First-principles data

HSE06 ΔSCF on r2SCAN geometries gives a strontium-on-zirconium substitution (SrZr) in monoclinic ZrO₂ (charge -2, atom: Zr with 7 O at 1.95 to 2.29 Å, 4.0 Å from the defect) (remark: such values missed their lab check, which had only other elements) a ΔBE(Zr 3d) vs. defect-free bulk of -0.56 eV.
HSE06 ΔSCF on r2SCAN geometries gives a rhodium-on-hafnium substitution (RhHf) in HfZrO₄ in Pc, #7 (polar orthorhombic phase, Hf and Zr in alternate (001) planes, charge -3, atom: Zr with 7 O at 2.07 to 2.32 Å and 1 Rh at 2.74 Å, 2.7 Å from the defect) (remark: such values missed their lab check, which had only other elements) a ΔBE(Zr 3d) vs. defect-free bulk of -0.88 eV.
PBEsol ΔSCF on HSE06 geometries gives a Zr atom (bonded to 7 O at 2.09 to 2.64 Å and 1 H at 2.15 Å; bonded to the added H; 3.6 Å into the orthorhombic Hf0.5Zr0.5O2 from the interface) at interstitial H (charge -1; 4.1 Å into the orthorhombic Hf0.5Zr0.5O2 from the interface) in a stack of orthorhombic Hf0.5Zr0.5O2(100) on amorphous SiO2 (remark: atoms' shifts narrowly missed their lab check; one small model of the interface; the alloy is an ordered stand-in) a Zr 3d chemical shift relative to the same atom in the absence of the defect of -0.17 eV, an initial-state term of ΔEB(Zr 3d) relative to the same atom in the defect-free model of -0.04 eV and a final-state (screening) contribution to the Zr 3d binding energy shift relative to the same atom in the defect-free structure of -0.13 eV.